First-principles data

crystal, system, functional, remark, "log10 of the reactive sticking coefficient at 300 °C, neglecting site blocking by the layer"
reaction Ru(C6H6)(chd)* → Ru(cyclo[CCHCHCHCHCH])(chd)* + H* on Ru(0001) precovered with 3.8 CO per nm², "1.59 nm² cell, chd: 1,3-cyclohexadiene", harmonic transition-state theory on r2SCAN+rVV10//rev-vdW-DF2, the same calculation in rev-vdW-DF2 missed its lab check on clean surfaces' barriers; any barrier to entering the layer is left out, 0.0